Simulation summary

[PBE+U] SrCaV₄O₈ (Imm2, No. 44): formation energy = -2.60 eV per atom